Relaxed structures from a DFT study of these cases:
- a regular As-As bond with added N near the interface of Al2O3 on As-terminated In0.5Ga0.5As(001)
- a regular As-As bond near the interface of Al2O3 on As-terminated In0.5Ga0.5As(001)

They can include metastable forms and reference structures, such as a clean host or a free molecule. Learned potentials proposed many of the starting structures, and made any amorphous part.

A periodic cell (Al58As56Ga24H4In24NO81, net moment 1 μB), relaxed in HSE06:
248
Lattice="11.849 0 0 0 11.7451 0 -0.5169 -0.4714 31.2563" pbc="T T T"
As 0.929 0.708 0.237
As 4.158 4.708 0.211
As 7.959 2.058 0.255
As 8.119 7.724 0.287
As 10.64 4.787 0.407
H 5.26 5.733 0.43
As 0.646 6.456 0.488
As 3.449 9.297 0.635
As 9.598 9.67 0.665
In 5.786 8.7 1.548
In 11.807 2.722 1.573
Ga 2.651 11.428 1.602
In 5.717 2.909 1.666
Ga 8.519 -0.022 1.752
Ga 2.616 5.692 1.891
Ga 9.006 5.896 1.868
In 11.696 8.565 1.874
As 4.118 1.267 3.011
As 10.09 1.35 3.121
As 7.38 4.37 3.114
As 4.188 7.163 3.182
As 7.247 10.138 3.216
As 1.418 4.086 3.3
As 1.391 10.088 3.301
As 10.147 7.248 3.515
Ga 8.69 2.791 4.58
In 5.656 11.628 4.644
Ga 2.852 2.681 4.668
In 5.714 5.679 4.682
Ga 2.805 8.6 4.676
In 11.589 11.571 4.664
In 11.721 5.606 4.778
Ga 8.653 8.707 4.764
As 1.426 1.242 6.126
As 7.324 1.316 6.09
As 4.183 4.156 6.163
As 10.033 4.185 6.168
As 1.455 7.139 6.177
As 7.295 7.17 6.163
As 4.129 10.112 6.15
As 10.05 10.13 6.206
In 11.684 2.722 7.588
Ga 2.804 5.647 7.596
Ga 8.681 5.698 7.614
In 5.723 8.647 7.623
In 11.669 8.607 7.621
Ga 2.762 11.541 7.637
Ga 8.675 11.604 7.598
In 5.771 2.727 7.651
As 4.156 1.259 9.115
As 10.081 1.269 9.064
As 1.418 4.207 9.064
As 7.336 4.229 9.12
As 4.16 7.114 9.06
As 10.055 7.151 9.104
As 1.408 10.067 9.12
As 7.33 10.121 9.074
Ga 8.739 2.738 10.521
Ga 2.787 2.762 10.54
In 11.646 5.637 10.539
Ga 2.798 8.55 10.524
In 5.71 5.679 10.588
Ga 8.677 8.652 10.551
In 5.764 11.547 10.593
In 11.646 11.549 10.563
As 1.395 1.32 11.993
As 7.387 1.305 12.028
As 10.097 4.134 12.035
As 1.422 7.078 11.99
As 7.295 7.179 12.03
As 4.199 9.984 11.99
As 4.139 4.193 12.089
As 10.041 10.109 12.052
Ga 2.813 11.526 13.287
Ga 8.665 5.633 13.373
In -0.173 8.572 13.391
In 5.815 2.752 13.525
Ga 2.711 5.626 13.549
Ga 8.733 -0.109 13.557
In -0.156 2.72 13.594
In 5.75 8.604 13.623
As 1.365 10.191 14.728
As 4.221 1.116 14.789
As 10.101 7.01 14.771
As 7.338 4.317 15.002
As 4.024 7.126 15.034
As 7.414 10.135 15.026
As 10.134 1.301 15.171
As 1.417 4.13 15.164
Ga 8.964 8.581 16.251
Ga 2.607 8.763 16.252
Ga 2.91 2.432 16.372
In 5.733 -0.189 16.504
Ga 8.717 2.912 16.504
In 5.57 5.607 16.533
In 11.522 5.64 16.483
In -0.136 11.374 16.539
As 7.05 7.587 17.424
As 0.66 7.857 17.501
H 8.472 0.381 17.843
As 2.056 0.494 17.818
As 4.576 3.493 17.774
As 7.353 1.405 17.861
As 10.643 9.398 17.918
As 3.797 10.271 17.884
As 9.968 4.487 18.269
H 1.101 7.652 18.929
Al 3.012 4.034 19.438
N 4.24 9.692 19.472
O 9.652 -0.225 19.749
O 1.403 4.726 19.723
O 6.862 5.933 19.83
Al 6.924 7.936 19.842
O 0.044 1.984 19.919
Al -0.142 3.776 19.888
Al 8.604 5.761 19.994
O 6.99 9.704 19.99
Al 1.627 1.094 20.143
O 4.592 0.555 20.169
Al 7.458 1.81 20.33
O 8.771 7.526 20.398
Al 5.503 10.847 20.437
Al 10.432 1.082 20.498
O 9.166 2.372 20.53
O 2.758 2.545 20.529
O 3.818 5.252 20.527
Al 8.315 10.739 20.496
O 6.103 2.917 20.727
Al 4.509 2.096 20.763
O 7.108 0.204 20.942
Al 5.456 5.873 20.899
O 5.431 7.631 20.91
Al 2.124 5.925 21.017
Al 4.002 8.739 21.058
O 2.556 7.648 21.217
O 1.163 -0.078 21.312
O 11.18 3.9 21.606
O 8.749 4.998 21.613
O 0.386 6.432 21.582
Al 9.806 8.297 21.67
O -0.347 8.94 21.822
O 9.086 9.918 21.871
Al 9.356 3.367 22.024
O 4.737 10.171 21.966
O 10.55 0.788 22.266
O 6.235 5.224 22.41
Al 1.073 7.92 22.353
Al 0.616 10.442 22.382
O 4.387 2.765 22.488
Al 6.171 3.424 22.481
O 2.013 4.848 22.483
O 7.783 2.586 22.605
Al 0.213 5.054 22.646
Al 2.743 3.335 22.886
Al 7.92 5.932 22.945
O 9.235 7.22 22.997
O 1.885 9.436 23.018
Al 9.704 10.849 23.233
Al 11.443 1.895 23.324
O 1.26 2.52 23.33
Al 4.797 10.99 23.541
O 5.896 0.805 23.75
O 10.106 3.02 23.674
O 4.006 7.605 23.844
O 11.373 10.742 23.825
O 8.476 0.071 24.009
Al 7.475 1.528 24.003
O 1.186 7.316 24.036
O 3.549 0.561 24.12
O 6.131 3.215 24.314
O -0.395 5.189 24.335
O 7.074 7.021 24.305
O 8.336 4.864 24.383
O 6.135 10.059 24.365
Al 4.659 1.961 24.466
Al 2.649 8.542 24.482
O 9.022 9.474 24.518
Al 8.768 7.751 24.646
O 3.245 3.341 24.665
Al 5.333 7.185 24.802
O 3.77 10.003 24.828
Al 9.973 4.305 24.905
O 0.005 1.395 24.974
Al 7.698 10.504 24.957
Al 6.698 4.695 25.136
Al 1.53 2.385 25.242
Al 0.794 6.18 25.315
Al -0.133 -0.275 25.39
O 5.121 5.483 25.367
Al 3.031 -0.286 25.655
O 7.906 1.695 25.803
Al 3.602 4.655 25.859
O 1.355 10.778 25.941
O 2.42 5.886 25.965
O 9.574 7.024 25.966
Al 5.308 9.86 25.962
O 2.486 1.309 26.297
O 4.963 2.002 26.278
O 0.965 3.631 26.29
O 5.36 8.122 26.343
O 2.2 8.443 26.261
O 10.342 0.083 26.492
O 9.866 3.472 26.456
Al 9.524 1.69 26.609
O 7.121 10.287 26.592
Al 6.577 2.362 26.768
O 6.868 4.115 26.77
O 0.285 6.734 26.937
O 4.414 11.108 26.884
Al 10.573 7.587 27.263
O 11.147 9.279 27.263
Al 1.145 9.561 27.301
Al 2.159 7.021 27.441
Al 3.513 2.042 27.55
O 3.51 3.86 27.48
Al 1.112 3.642 28.01
Al 10.649 10.853 27.992
Al 5.216 7.634 28.053
O 3.834 6.539 28.24
Al 7.705 10.029 28.243
Al 9.695 3.723 28.31
O 9.379 1.948 28.378
O 6.911 2.03 28.432
Al 6.765 4.862 28.364
O 8.416 8.475 28.386
O 0.484 11.135 28.389
O 6.593 6.594 28.459
O 1.801 8.471 28.626
Al 4.766 11.214 28.642
O 1.871 2.122 28.651
O 11.354 4.114 28.697
O 1.692 5.277 28.733
O 9.065 11.124 28.717
O 8.473 4.93 28.781
O 10.343 6.777 28.849
O 4.717 9.163 28.813
O 4.471 1.337 28.905
Al 3.604 4.909 28.98
O 6.564 11.177 29.014
Al 8.442 6.87 29.106
Al 8.003 0.804 29.201
O 5.437 4.104 29.229
O 3.004 11.047 29.225
Al -0.068 5.752 29.31
Al 1.573 0.452 29.361
Al 3.07 9.282 29.584
Al 5.679 2.361 29.692
H 9.478 9.419 30.488

A periodic cell (Al58As56Ga24H4In24NO81, charge -1), relaxed in HSE06:
248
Lattice="11.849 0 0 0 11.7451 0 -0.5169 -0.4714 31.2563" pbc="T T T"
As 0.937 0.72 0.235
As 7.958 2.08 0.234
As 4.163 4.714 0.197
As 8.125 7.734 0.284
As 10.647 4.795 0.397
H 5.262 5.742 0.414
As 0.65 6.466 0.471
As 3.454 9.312 0.633
As 9.605 9.681 0.66
In 11.812 2.733 1.572
In 5.789 8.709 1.551
Ga 2.657 11.441 1.605
Ga 8.525 -0.006 1.74
In 5.723 2.921 1.659
Ga 2.62 5.7 1.878
Ga 9.013 5.904 1.862
In 11.702 8.57 1.871
As 4.125 1.279 3.01
As 10.092 1.36 3.117
As 7.384 4.38 3.112
As 4.19 7.167 3.177
As 7.254 10.153 3.209
As 1.424 4.099 3.296
As 1.393 10.096 3.3
As 10.151 7.255 3.513
Ga 8.692 2.799 4.583
In 5.662 11.636 4.646
Ga 2.856 2.692 4.67
In 5.715 5.686 4.684
Ga 2.808 8.606 4.677
In 11.589 11.578 4.667
In 11.726 5.615 4.781
Ga 8.655 8.716 4.764
As 1.428 1.251 6.124
As 7.328 1.324 6.092
As 4.135 10.116 6.147
As 4.185 4.163 6.167
As 10.037 4.192 6.165
As 1.459 7.146 6.18
As 7.291 7.184 6.161
As 10.051 10.136 6.209
In 11.685 2.728 7.598
Ga 2.806 5.654 7.609
Ga 8.68 5.708 7.612
In 11.67 8.611 7.632
In 5.719 8.652 7.642
Ga 2.767 11.545 7.636
Ga 8.675 11.608 7.61
In 5.772 2.731 7.661
As 4.159 1.256 9.117
As 10.081 1.275 9.07
As 1.417 4.212 9.071
As 7.336 4.246 9.115
As 4.155 7.118 9.079
As 10.051 7.152 9.103
As 1.418 10.072 9.116
As 7.328 10.126 9.086
Ga 2.79 2.76 10.549
Ga 8.736 2.756 10.523
In 11.639 5.642 10.552
In 5.714 5.684 10.611
Ga 2.788 8.556 10.555
Ga 8.674 8.648 10.567
In 5.76 11.547 10.618
In 11.657 11.549 10.564
As 1.399 1.319 11.996
As 7.376 1.34 12.019
As 10.098 4.135 12.048
As 1.39 7.091 12.011
As 4.204 9.975 12.016
As 10.053 10.112 12.039
As 4.135 4.189 12.092
As 7.292 7.182 12.052
Ga 2.81 11.523 13.306
Ga 8.663 5.629 13.402
In -0.218 8.568 13.447
Ga 8.732 -0.092 13.519
Ga 2.707 5.634 13.55
In -0.147 2.717 13.611
In 5.801 2.756 13.562
In 5.748 8.594 13.69
As 1.371 10.175 14.747
As 4.226 1.093 14.817
As 10.038 7.021 14.839
As 7.332 4.319 15.034
As 7.48 10.151 14.974
As 4.038 7.051 15.051
As 10.145 1.281 15.162
As 1.432 4.121 15.169
Ga 2.635 8.716 16.241
Ga 2.917 2.408 16.403
Ga 8.815 8.505 16.393
Ga 8.729 2.888 16.489
In 11.524 5.628 16.473
In 5.769 11.458 16.482
In -0.144 11.344 16.562
In 5.688 5.673 16.673
As 6.64 7.975 17.379
As 0.666 7.838 17.495
H 8.484 0.361 17.832
As 2.057 0.477 17.835
As 7.354 1.374 17.832
As 4.577 3.484 17.806
As 10.639 9.362 17.936
As 3.82 10.232 17.883
As 9.973 4.468 18.259
H 1.118 7.61 18.916
Al 3.007 4.032 19.449
N 4.201 9.712 19.504
O 9.635 -0.24 19.75
O 1.398 4.716 19.73
O 6.862 5.928 19.82
Al 6.896 7.93 19.778
O 0.046 1.967 19.933
Al -0.147 3.76 19.878
Al 8.602 5.765 19.963
O 6.967 9.701 20.041
O 4.585 0.565 20.182
Al 1.635 1.083 20.163
Al 7.468 1.797 20.281
O 8.781 7.522 20.368
Al 5.484 10.846 20.446
Al 10.429 1.06 20.493
O 9.171 2.354 20.529
O 3.817 5.246 20.539
Al 8.295 10.735 20.508
O 2.745 2.561 20.619
Al 4.539 2.127 20.72
O 6.144 2.926 20.717
O 7.105 0.218 20.948
Al 5.464 5.87 20.889
O 5.421 7.621 20.911
Al 2.122 5.921 21.023
Al 4.001 8.731 21.062
O 2.549 7.643 21.231
O 1.158 -0.081 21.335
O 11.18 3.889 21.598
O 8.761 4.99 21.585
O 0.383 6.422 21.591
Al 9.789 8.294 21.65
O -0.358 8.93 21.831
O 9.079 9.914 21.877
Al 9.36 3.36 22.012
O 4.727 10.17 21.979
O 10.542 0.751 22.264
O 6.249 5.22 22.406
Al 1.064 7.911 22.359
Al 0.603 10.431 22.387
O 4.428 2.756 22.477
Al 6.195 3.418 22.476
O 2.015 4.831 22.479
O 7.802 2.591 22.625
Al 0.219 5.032 22.638
Al 2.741 3.283 22.779
Al 7.933 5.908 22.914
O 9.195 7.226 22.986
O 1.873 9.432 23.028
Al 9.705 10.849 23.227
Al 11.451 1.867 23.303
O 1.26 2.497 23.291
Al 4.798 10.995 23.54
O 10.124 2.997 23.661
O 5.906 0.804 23.771
O 3.996 7.611 23.849
O 11.365 10.726 23.839
O 8.48 0.061 24.021
Al 7.487 1.525 24.003
O 1.178 7.315 24.046
O 3.554 0.567 24.112
O 6.139 3.237 24.318
O -0.393 5.18 24.326
Al 4.662 1.981 24.441
O 8.366 4.851 24.352
O 7.057 6.942 24.362
O 6.129 10.048 24.363
Al 2.638 8.547 24.483
O 9.004 9.451 24.527
O 3.229 3.329 24.62
Al 8.751 7.729 24.649
Al 5.306 7.176 24.815
O 3.764 10.009 24.83
Al 9.984 4.282 24.884
O 0.022 1.39 24.958
Al 7.692 10.493 24.954
Al 6.705 4.758 25.099
Al 1.548 2.392 25.201
Al 0.791 6.167 25.312
Al -0.127 -0.271 25.389
O 5.091 5.476 25.364
Al 3.031 -0.276 25.646
O 7.914 1.706 25.797
Al 3.579 4.637 25.824
O 1.357 10.783 25.948
O 2.417 5.888 25.964
O 9.569 7.021 25.971
Al 5.3 9.864 25.958
O 2.484 1.317 26.284
O 4.957 2.028 26.265
O 0.975 3.635 26.261
O 5.348 8.126 26.346
O 2.197 8.447 26.264
O 9.877 3.471 26.446
O 10.351 0.094 26.493
Al 9.526 1.695 26.604
O 7.11 10.291 26.592
Al 6.578 2.407 26.726
O 6.884 4.158 26.738
O 0.283 6.729 26.939
O 4.412 11.12 26.879
Al 10.576 7.591 27.254
O 11.147 9.283 27.261
Al 1.146 9.566 27.302
Al 2.162 7.023 27.436
Al 3.515 2.047 27.53
O 3.49 3.864 27.465
Al 1.121 3.649 27.983
Al 10.646 10.859 27.988
Al 5.215 7.645 28.056
O 3.835 6.551 28.243
Al 7.699 10.044 28.241
Al 9.698 3.735 28.295
Al 6.77 4.878 28.339
O 9.378 1.961 28.374
O 6.907 2.055 28.396
O 8.409 8.492 28.395
O 0.48 11.136 28.394
O 6.595 6.609 28.459
O 1.865 2.127 28.638
O 1.802 8.477 28.628
Al 4.764 11.229 28.634
O 11.36 4.124 28.675
O 1.695 5.285 28.72
O 9.06 11.14 28.706
O 8.475 4.94 28.772
O 10.342 6.789 28.845
O 4.72 9.176 28.813
O 4.468 1.35 28.894
Al 3.607 4.914 28.961
O 6.561 11.198 29.008
Al 8.442 6.882 29.103
Al 7.997 0.828 29.176
O 5.435 4.119 29.199
O 3.004 11.057 29.221
Al -0.062 5.762 29.286
Al 1.571 0.462 29.353
Al 3.071 9.293 29.581
Al 5.682 2.377 29.663
H 9.485 9.425 30.483

A periodic cell (Al58As56Ga24H4In24NO81, charge -1), relaxed in HSE06:
248
Lattice="11.849 0 0 0 11.7451 0 -0.5169 -0.4714 31.2563" pbc="T T T"
As 0.92 0.714 0.233
As 7.948 2.069 0.212
As 4.157 4.719 0.213
As 8.114 7.753 0.271
As 10.636 4.802 0.402
H 5.262 5.741 0.433
As 0.638 6.476 0.492
As 3.444 9.317 0.623
As 9.598 9.694 0.651
In 11.8 2.734 1.57
In 5.774 8.721 1.552
Ga 2.643 11.441 1.607
Ga 8.515 -0.004 1.743
In 5.725 2.902 1.661
Ga 2.61 5.708 1.892
Ga 8.998 5.911 1.856
In 11.684 8.582 1.883
As 4.113 1.275 3.011
As 10.082 1.364 3.114
As 7.376 4.382 3.104
As 4.182 7.175 3.178
As 7.244 10.156 3.209
As 1.413 4.098 3.295
As 1.385 10.1 3.304
As 10.133 7.256 3.513
Ga 8.685 2.804 4.584
Ga 2.845 2.693 4.672
In 5.707 5.687 4.681
Ga 2.8 8.61 4.684
In 5.652 11.634 4.656
In 11.58 11.584 4.669
In 11.715 5.617 4.784
Ga 8.642 8.717 4.77
As 1.418 1.254 6.123
As 7.323 1.329 6.09
As 4.179 4.164 6.159
As 10.03 4.191 6.17
As 1.452 7.148 6.18
As 7.279 7.182 6.161
As 4.127 10.113 6.158
As 10.043 10.138 6.204
In 11.678 2.726 7.608
Ga 2.804 5.655 7.609
Ga 8.671 5.709 7.615
In 11.665 8.618 7.632
Ga 2.756 11.551 7.642
Ga 8.671 11.611 7.61
In 5.767 2.737 7.659
In 5.708 8.641 7.655
As 4.153 1.265 9.109
As 10.082 1.264 9.08
As 1.422 4.212 9.067
As 7.329 4.246 9.117
As 4.153 7.099 9.094
As 10.043 7.16 9.094
As 1.409 10.076 9.12
As 7.318 10.133 9.076
Ga 8.726 2.747 10.522
In 11.639 5.649 10.533
Ga 2.8 2.771 10.556
In 5.712 5.664 10.643
Ga 2.785 8.559 10.553
Ga 8.668 8.66 10.558
In 5.745 11.549 10.611
In 11.657 11.545 10.597
As 1.432 1.316 12
As 7.357 1.334 12.017
As 10.099 4.139 12.016
As 1.384 7.095 11.994
As 7.289 7.205 12.042
As 4.199 9.979 12.008
As 4.152 4.156 12.14
As 10.029 10.108 12.056
Ga 2.828 11.519 13.341
Ga 8.664 5.634 13.358
In 11.619 8.551 13.446
Ga 8.686 -0.098 13.533
Ga 2.725 5.669 13.538
In -0.131 2.73 13.569
In 5.788 2.668 13.641
In 5.755 8.623 13.69
As 1.34 10.177 14.722
As 10.03 6.993 14.83
As 4.298 0.928 14.945
As 7.325 4.356 14.984
As 4.011 7.139 15.039
As 7.452 10.159 15.045
As 10.123 1.32 15.094
As 1.456 4.134 15.112
Ga 2.957 2.436 16.312
Ga 2.76 8.932 16.291
Ga 8.777 2.981 16.419
In -0.243 5.673 16.445
Ga 8.798 8.469 16.387
In -0.254 11.333 16.477
In 5.656 5.725 16.587
In 5.836 11.323 16.827
As 0.725 7.888 17.439
As 6.628 7.967 17.432
As 1.885 0.577 17.72
As 4.642 3.512 17.676
As 7.441 1.493 17.763
H 8.625 0.541 17.852
As 10.636 9.329 17.895
As 10.083 4.469 18.236
As 3.216 10.29 18.42
N 4.892 10.914 18.701
H 1.097 7.596 18.878
Al 3.116 3.854 19.408
O 9.686 -0.285 19.729
O 1.501 4.558 19.764
O 6.966 5.789 19.762
Al 6.961 7.799 19.814
Al -0.101 3.719 19.881
Al 8.715 5.696 19.919
O 0.023 1.937 19.952
Al 1.565 1.004 20.074
Al 7.467 1.785 20.176
O 7.015 9.541 20.155
O 2.884 2.299 20.401
O 8.828 7.448 20.36
Al 8.343 10.65 20.428
Al 5.58 10.766 20.445
Al 10.42 1.032 20.492
O 9.157 2.318 20.541
O 3.885 5.069 20.542
O 7.13 0.155 20.738
O 6.061 2.739 20.796
Al 5.561 5.645 20.796
Al 4.489 1.918 21.048
Al 2.195 5.779 21.003
O 5.494 7.392 20.983
O 1.104 -0.128 21.293
O 4.64 0.297 21.448
O 2.668 7.455 21.36
O 0.415 6.342 21.527
O 11.241 3.801 21.628
O 8.875 4.957 21.561
Al 9.8 8.258 21.64
O -0.331 8.839 21.801
O 9.136 9.903 21.842
Al 4.214 8.191 21.95
O 4.828 9.81 21.894
Al 9.404 3.317 22.019
O 10.536 0.758 22.277
Al 1.1 7.823 22.303
Al 0.602 10.356 22.335
O 6.333 5.124 22.363
Al 6.207 3.339 22.549
O 2.033 4.84 22.544
O 4.363 2.864 22.59
Al 0.226 5.008 22.637
O 7.857 2.64 22.676
Al 7.994 5.822 22.86
Al 2.759 3.386 23.05
O 9.158 7.207 22.973
O 1.895 9.373 22.962
Al 4.854 11.245 23.139
Al 9.721 10.88 23.175
Al -0.365 1.876 23.294
O 1.299 2.505 23.367
O 5.98 0.994 23.698
O 10.158 2.989 23.694
O 4.08 7.672 23.687
O 11.366 10.665 23.801
O 8.5 0.065 24.003
Al 7.586 1.568 24.036
O 1.215 7.295 24.024
O 3.645 0.57 24.129
O 6.039 10.249 24.235
O -0.381 5.19 24.323
O 6.141 3.326 24.386
O 8.407 4.864 24.354
O 7.02 6.868 24.406
Al 4.706 2.012 24.519
Al 2.549 8.587 24.501
O 8.928 9.422 24.47
Al 8.726 7.702 24.638
O 3.232 3.341 24.775
Al 5.294 7.179 24.828
O 3.669 9.941 24.845
O 0.024 1.339 24.939
Al 10.005 4.285 24.905
Al 7.639 10.497 24.861
Al 6.724 4.869 25.1
Al 1.504 2.35 25.285
Al 0.771 6.193 25.32
Al -0.148 -0.322 25.359
O 5.04 5.52 25.379
Al 3.04 -0.298 25.609
O 7.948 1.737 25.814
Al 5.234 9.928 25.822
Al 3.581 4.658 25.93
O 1.345 10.758 25.922
O 2.385 5.875 25.977
O 9.562 7.016 25.955
O 2.493 1.282 26.3
O 4.978 2.053 26.316
O 0.925 3.594 26.319
O 5.287 8.178 26.282
O 2.133 8.393 26.262
O 10.354 0.094 26.479
O 9.885 3.489 26.475
O 7.069 10.253 26.494
Al 9.557 1.708 26.627
Al 6.606 2.48 26.714
O 6.883 4.236 26.739
O 4.41 11.141 26.84
O 0.238 6.723 26.939
O 11.136 9.288 27.237
Al 10.535 7.605 27.26
Al 1.132 9.562 27.3
O 3.465 3.86 27.534
Al 2.111 6.992 27.475
Al 3.51 2.033 27.558
Al 1.114 3.656 28.032
Al 5.189 7.676 28.01
Al 10.641 10.86 27.972
Al 7.693 10.046 28.141
O 3.834 6.549 28.217
Al 9.693 3.747 28.329
O 8.44 8.501 28.317
O 9.394 1.964 28.391
O 6.924 2.097 28.384
Al 6.767 4.924 28.35
O 6.582 6.658 28.425
O 0.474 11.127 28.385
O 1.792 8.479 28.629
Al 4.763 11.223 28.592
O 1.858 2.12 28.657
O 11.355 4.135 28.719
O 1.677 5.334 28.724
O 9.043 11.14 28.654
O 8.469 4.97 28.783
O 4.703 9.191 28.79
O 4.481 1.347 28.906
O 10.331 6.812 28.861
O 6.565 11.2 28.926
Al 3.62 4.934 29.007
Al 7.981 0.822 29.149
Al 8.437 6.918 29.102
O 5.443 4.147 29.211
O 2.997 11.063 29.191
Al -0.088 5.78 29.32
Al 1.559 0.452 29.356
Al 3.063 9.306 29.575
Al 5.695 2.391 29.653
H 9.479 9.449 30.474
